Simulation summary

intermetallic VRu$_2$ [Immm], in the VNi$_2$ lattice / HSE / density of states N(E) averaged over approximately E$_F$ ± 0.2 eV 0.773 states/eV per atom / average v$_F$ 5.363 10⁵ m/s
Ir5Al3 [Cmmm], on the lattice of Pt5Al3 / GGA-PBEsol / density of states N(E) averaged over approximately E$_F$ ± 0.2 eV 0.830 states/eV per atom
intermetallic SrPdAg$_4$ [F$\bar{4}$3m] / optB86b-vdW / density of states N(E) averaged over approximately E$_F$ ± 0.2 eV 0.238 states/eV per atom
intermetallic MgScZn$_2$ [Fm$\bar{3}$m] / HSE / density of states N(E) averaged over approximately E$_F$ ± 0.2 eV 0.305 states/eV per atom / average v$_F$ 8.582 10⁵ m/s
In2BAlAs4 [R3m] / GGA-PBEsol / density of states N(E) averaged over approximately E$_F$ ± 0.2 eV 0.047 states/eV per atom
intermetallic Ti$_2$Pt [I4/mmm] / MS2 / density of states N(E) averaged over approximately E$_F$ ± 0.2 eV 0.555 states/eV per atom / average v$_F$ 5.113 10⁵ m/s
intermetallic NbNi$_3$ [Pmmn], +2% uniaxial strain parallel to [010] / GGA-PBEsol / density of states N(E) averaged over approximately E$_F$ ± 0.2 eV 0.677 states/eV per atom / strain energy per atom 4.376 meV atom⁻¹ / uniaxial normal stress (compression negative) 5.656 GPa
LiCu3 [Pmm2] / r²SCAN / density of states N(E) averaged over approximately E$_F$ ± 0.2 eV 0.316 states/eV per atom / directionally averaged bare plasma frequency 7.551 eV / ⟨ρλ⟩ (orientational average) 8.150 10⁻¹⁶ Ω m²
intermetallic AlPdNiIn [F$\bar{4}$3m] / HSEsol / density of states N(E) averaged over approximately E$_F$ ± 0.2 eV 0.280 states/eV per atom / average v$_F$ 11.71 10⁵ m/s
intermetallic MoAg$_3$ [Pmmm] / GGA-PBEsol / density of states N(E) averaged over approximately E$_F$ ± 0.2 eV 0.702 states/eV per atom / VRH shear modulus G 50.75 GPa / VRH Young's modulus 137.2 GPa / directionally averaged bare plasma frequency 4.694 eV / ⟨ρλ⟩ (orientational average) 12.41 10⁻¹⁶ Ω m² / ν$_{VRH}$ 0.351
intermetallic TiTa$_4$Mo [C2/m], +0.75% uniaxial strain parallel to [100] / r²SCAN / density of states N(E) averaged over approximately E$_F$ ± 0.2 eV 1.236 states/eV per atom / strain energy per atom 0.525 meV atom⁻¹ / uniaxial normal stress (compression negative) 1.271 GPa
intermetallic Cu$_2$AuIn [P4/mmm] / DFT-LDA / density of states N(E) averaged over approximately E$_F$ ± 0.2 eV 0.262 states/eV per atom / average v$_F$ 11.20 10⁵ m/s